DFT-r2SCAN predicts that Mg₄B₆O₁₃ in I4̄3m has a ΔHf of -2.77 eV per atom.
DFT-r2SCAN gives Ir2O3 in R-3c a theoretical minimum direct band gap of 1.46 eV.